{"compound": "LiAlS2", "space_group": "R-3m", "method": "vdW-DF2", "direction-averaged hole mass m_h (harmonic mean) [m₀]": 0.822}
{"compound": "InGaSSe", "space_group": "R3m, no. 160", "method": "rev-vdW-DF2", "direction-averaged hole mass m_h (harmonic mean) [m₀]": 0.278, "Hill-averaged shear modulus G_H [GPa]": 17.28, "E_Hill [GPa]": 43.08, "c11 [GPa]": 77.09, "c12 [GPa]": 21.96}
{"compound": "LaCuSnS₃", "space_group": "Ama2, no. 40", "method": "r2SCAN", "direction-averaged hole mass m_h (harmonic mean) [m₀]": 0.769}
{"compound": "ZrN2O6F2", "space_group": "P-3m1", "method": "r²SCAN+D3(BJ)", "remark": "doubtful", "direction-averaged hole mass m_h (harmonic mean) [m₀]": 2.525}
{"compound": "B4CO4", "space_group": "I-4", "method": "revTPSS", "direction-averaged hole mass m_h (harmonic mean) [m₀]": 1.600}
{"compound": "MgHg₃TeSe₃", "space_group": "Cm, no. 8", "method": "TASK", "direction-averaged hole mass m_h (harmonic mean) [m₀]": 0.247}
{"compound": "RbScTe₂", "space_group": "P6₃/mmc, no. 194", "method": "PBEsol", "direction-averaged hole mass m_h (harmonic mean) [m₀]": 0.314, "Hill-averaged shear modulus G_H [GPa]": 18.95, "E_Hill [GPa]": 47.57, "c11 [GPa]": 55.11, "c12 [GPa]": 20.84}
{"compound": "SrCd₂F₆", "space_group": "P3̄1m, no. 162", "method": "r2SCAN", "direction-averaged hole mass m_h (harmonic mean) [m₀]": 3.676, "Γ-point frequency of the computational cell's topmost phonon branch [cm^-1]": 412.3}
{"compound": "Li₂PbGeS₃Se", "space_group": "Cm, no. 8", "method": "LDA", "remark": "doubtful", "direction-averaged hole mass m_h (harmonic mean) [m₀]": 0.505}
{"compound": "NaLi₂Ac₃Sb₃H₃", "space_group": "R3, no. 146", "method": "PBEsol", "direction-averaged hole mass m_h (harmonic mean) [m₀]": 0.864, "Hill-averaged shear modulus G_H [GPa]": 39.57, "E_Hill [GPa]": 96.06, "Γ-point frequency of the computational cell's topmost phonon branch [cm^-1]": 749.9, "ΔH_mix relative to LiAcSbH (P3m1) and NaAcSbH (P3m1) [meV atom⁻¹]": 1.625, "Poisson's ratio from the Hill-averaged bulk and shear moduli": 0.214}
{"compound": "Sr₂TlInCl₂Br₄", "space_group": "Pm, no. 6", "method": "rSCAN", "direction-averaged hole mass m_h (harmonic mean) [m₀]": 2.329}
{"compound": "HfZrRh₂Sb₂", "space_group": "R3m, no. 160", "method": "r2SCAN", "direction-averaged hole mass m_h (harmonic mean) [m₀]": 0.375}
{"compound": "SrGaScS₄", "space_group": "P4/nbm, no. 125", "method": "r²SCAN+D3(BJ)-ATM+SOC", "remark": "doubtful", "direction-averaged hole mass m_h (harmonic mean) [m₀]": 1.509}
{"compound": "Mg₃Zn₂O₅", "space_group": "C2/m, no. 12", "method": "MS0", "remark": "doubtful", "direction-averaged hole mass m_h (harmonic mean) [m₀]": 0.996}
{"compound": "K₃AuS₂", "space_group": "R3̄c, no. 167", "method": "LDA", "remark": "doubtful", "direction-averaged hole mass m_h (harmonic mean) [m₀]": 4.187}
{"compound": "Hf₄Ir₄BiSb₃", "space_group": "P4̄3m, no. 215", "method": "PBEsol", "direction-averaged hole mass m_h (harmonic mean) [m₀]": 0.236, "Hill-averaged shear modulus G_H [GPa]": 71.93, "E_Hill [GPa]": 188.4, "Γ-point frequency of the computational cell's topmost phonon branch [cm^-1]": 198.4, "ΔH_mix relative to HfIrSb (F4̄3m) and HfIrBi (F4̄3m) [meV atom⁻¹]": 2.357, "Poisson's ratio from the Hill-averaged bulk and shear moduli": 0.309}
{"compound": "MgZn₂S₂Se", "space_group": "Imm2, no. 44", "method": "PBEsol", "direction-averaged hole mass m_h (harmonic mean) [m₀]": 0.445, "Hill-averaged shear modulus G_H [GPa]": 24.88, "E_Hill [GPa]": 66.36, "Poisson's ratio from the Hill-averaged bulk and shear moduli": 0.333, "polycrystalline longitudinal sound velocity [km s⁻¹]": 5.072}
{"compound": "MgZn₇S₆Se₂", "space_group": "P3m1, no. 156", "method": "PBEsol", "direction-averaged hole mass m_h (harmonic mean) [m₀]": 0.397, "Hill-averaged shear modulus G_H [GPa]": 29.62, "E_Hill [GPa]": 78.08, "c11 [GPa]": 114.4, "c12 [GPa]": 54.98}
{"compound": "BVO₄", "space_group": "I4₁/amd, no. 141", "method": "LDA", "direction-averaged hole mass m_h (harmonic mean) [m₀]": 1.852, "Hill-averaged shear modulus G_H [GPa]": 186.8, "E_Hill [GPa]": 463.4, "c11 [GPa]": 575.5, "c12 [GPa]": 70.98}
{"compound": "MgCdGe₂As₄", "space_group": "I4̄, no. 82", "method": "mBJ", "direction-averaged hole mass m_h (harmonic mean) [m₀]": 0.210}
{"compound": "K2LiScI5Br", "space_group": "Cm", "method": "r2SCAN", "remark": "doubtful", "direction-averaged hole mass m_h (harmonic mean) [m₀]": 1.348}
{"compound": "Ga₅Al₃Sb₂As₆", "space_group": "Amm2, no. 38", "method": "TM", "direction-averaged hole mass m_h (harmonic mean) [m₀]": 0.308}
{"compound": "LiTiRhPb", "space_group": "F-43m", "method": "BLYP", "remark": "doubtful", "direction-averaged hole mass m_h (harmonic mean) [m₀]": 0.980}
{"compound": "Fr2Se2S", "space_group": "Cmc21", "method": "r2SCAN", "remark": "doubtful", "direction-averaged hole mass m_h (harmonic mean) [m₀]": 3.982}
{"compound": "Al₃BSb₃As", "space_group": "Amm2, no. 38", "method": "LDA", "direction-averaged hole mass m_h (harmonic mean) [m₀]": 0.181, "Γ-point frequency of the computational cell's topmost phonon branch [cm^-1]": 535.4, "ΔH_mix relative to Al₃BSb₄ (Amm2) and Al₃BAs₄ (Amm2) [meV atom⁻¹]": -39.32}
{"compound": "Sb₂Te₅", "space_group": "Fdd2, no. 43", "method": "rev-vdW-DF2", "direction-averaged hole mass m_h (harmonic mean) [m₀]": 0.504}
{"compound": "Ba4Te3O", "space_group": "Pm-3m", "method": "HSE06", "direction-averaged hole mass m_h (harmonic mean) [m₀]": 1.268}
{"compound": "ZnIn₂SnN₄", "space_group": "I4̄2m, no. 121", "method": "mBJ", "direction-averaged hole mass m_h (harmonic mean) [m₀]": 0.289}
{"compound": "Tl₂SeBr₆", "space_group": "I4/m, no. 87", "method": "PBEsol", "remark": "doubtful", "direction-averaged hole mass m_h (harmonic mean) [m₀]": 1.085}
{"compound": "BaSrGa₄O₈", "space_group": "F4̄3m, no. 216", "method": "r²SCAN+D4", "direction-averaged hole mass m_h (harmonic mean) [m₀]": 2.170, "Γ-point frequency of the computational cell's topmost phonon branch [cm^-1]": 737.3}
{"compound": "SnAsSe", "space_group": "Pnna, no. 52", "method": "rVV10", "direction-averaged hole mass m_h (harmonic mean) [m₀]": 0.534, "Hill-averaged shear modulus G_H [GPa]": 11.62, "E_Hill [GPa]": 30.26, "Γ-point frequency of the computational cell's topmost phonon branch [cm^-1]": 237.2, "Poisson's ratio from the Hill-averaged bulk and shear moduli": 0.302}
{"compound": "Cd₇S₅Se₂", "space_group": "R3m, no. 160", "method": "GAM", "direction-averaged hole mass m_h (harmonic mean) [m₀]": 0.402}